First-principles data

Calculations on TmFe4B (P6/mmm) with DFT (r2SCAN) yield a shear modulus of elasticity of 92.5 GPa, a Young's modulus E of 232 GPa, a Poisson's coefficient ν of 0.26, a mass per unit volume of 8.70 g/cc, a B of 158 GPa and a Ranganathan–Ostoja-Starzewski anisotropy index of 0.02. Calculations on MgV2O6 (C2/m) with DFT (r2SCAN) yield a shear modulus of elasticity of 24.4 GPa, a Young's modulus E of 60.8 GPa, a Poisson's coefficient ν of 0.25, a mass per unit volume of 3.17 g/cc, a B of 27.1 GPa and a Ranganathan–Ostoja-Starzewski anisotropy index of 15. With DFT (r2SCAN), we obtain for Y6C3SeS2 (C2/m) a shear modulus of elasticity of 77.6 GPa, a Young's modulus E of 188 GPa, a Poisson's coefficient ν of 0.21, a mass per unit volume of 5.07 g/cc, a B of 108 GPa and a Ranganathan–Ostoja-Starzewski anisotropy index of 0.11. With r2SCAN+rVV10, we obtain for C17H12Cl2N2O2Pb (P-1) a shear modulus of elasticity of 4.1 GPa, a Young's modulus E of 11.3 GPa, a Poisson's coefficient ν of 0.36, a mass per unit volume of 2.23 g/cc, a B of 13.3 GPa and a Ranganathan–Ostoja-Starzewski anisotropy index of 7.1.